Computed values

r²SCAN gives rhombohedral Br1 Cs1 K8 (R3m, #160) a resistivity at 300 K of a square wire 8 nm wide in r2SCAN of 20.8 μΩ cm.
r²SCAN gives hexagonal Bi1 Pt2 Sn1 (P-6m2, #187) a resistivity at 300 K of a square wire 8 nm wide in r2SCAN of 21.8 μΩ cm.
r²SCAN predicts that half-Heusler MgCuSb (F-43m) has a resistivity at 300 K of a square wire 8 nm wide in r2SCAN of 80.0 μΩ cm.
r²SCAN gives tetragonal C5 Hf4 Sc1 (I4/m, #87) a resistivity at 300 K of a square wire 8 nm wide in r2SCAN of 20.1 μΩ cm.
r²SCAN gives hexagonal Hf1 Si1 Ti1 (P-62m, #189) a resistivity at 300 K of a square wire 8 nm wide in r2SCAN of 21.4 μΩ cm.
r²SCAN predicts that hexagonal C6 Li1 (P6/mmm, #191) has a resistivity at 300 K of a square wire 8 nm wide in r2SCAN of 11.0 μΩ cm.
r²SCAN predicts that tetragonal Ag2 Pd5 Sm1 (I4/mmm, #139) has a resistivity at 300 K of a square wire 8 nm wide in r2SCAN of 32.1 μΩ cm.
r²SCAN gives tetragonal As1 Pd5 Sc1 (P4/mmm, #123) a resistivity at 300 K of a square wire 8 nm wide in r2SCAN of 48.0 μΩ cm.
r²SCAN gives Sc2H2S (P63/mmc) a resistivity at 300 K of a square wire 8 nm wide in r2SCAN of 49.5 μΩ cm.
r²SCAN predicts that hexagonal N1 Zr1 (P6<sub>3</sub>/mmc, #194) has a resistivity at 300 K of a square wire 8 nm wide in r2SCAN of 35.8 μΩ cm.
r²SCAN gives HfTiB4 (P6/mmm) a resistivity at 300 K of a square wire 8 nm wide in r2SCAN of 25.9 μΩ cm.
r²SCAN gives DyCuAl3 (I4mm) a resistivity at 300 K of a square wire 8 nm wide in r2SCAN of 34.7 μΩ cm.
r²SCAN predicts that LiAg2Sb (I4/mmm) has a resistivity at 300 K of a square wire 8 nm wide in r2SCAN of 45.3 μΩ cm.
r²SCAN predicts that AlB2-type ZrB<sub>2</sub> has a resistivity at 300 K of a square wire 8 nm wide in r2SCAN of 29.1 μΩ cm.
r²SCAN gives La5InS4 (I4/m) a resistivity at 300 K of a square wire 8 nm wide in r2SCAN of 54.6 μΩ cm.
r²SCAN predicts that trigonal K1 N6 Zr5 (P-3m1, #164) has a resistivity at 300 K of a square wire 8 nm wide in r2SCAN of 53.6 μΩ cm.
r²SCAN gives hexagonal Na2 S6 Ta3 (P-62m, #189) a resistivity at 300 K of a square wire 8 nm wide in r2SCAN of 96.7 μΩ cm.
r²SCAN predicts that hexagonal Si1 Ti1 Zr1 (P-62m, #189) has a resistivity at 300 K of a square wire 8 nm wide in r2SCAN of 26.5 μΩ cm.
r²SCAN gives tetragonal Ni4 P2 Y1 (P4<sub>2</sub>/mnm, #136) a resistivity at 300 K of a square wire 8 nm wide in r2SCAN of 52.1 μΩ cm.
r²SCAN predicts that DyCuZnGa2 (I4mm) has a resistivity at 300 K of a square wire 8 nm wide in r2SCAN of 28.0 μΩ cm.
r²SCAN gives cubic Mg1 Sb4 Sn3 (Pm-3m, #221) a resistivity at 300 K of a square wire 8 nm wide in r2SCAN of 57.5 μΩ cm.
r²SCAN gives tetragonal Ag1 Bi1 Li2 Nd1 (P4/nmm, #129) a resistivity at 300 K of a square wire 8 nm wide in r2SCAN of 49.8 μΩ cm.
r²SCAN predicts that HfTa2Nb5 (P4/mmm) has a resistivity at 300 K of a square wire 8 nm wide in r2SCAN of 43.4 μΩ cm.
r²SCAN predicts that orthorhombic Be2 Cu1 Ni2 Sc1 (Cmmm, #65) has a resistivity at 300 K of a square wire 8 nm wide in r2SCAN of 14.9 μΩ cm.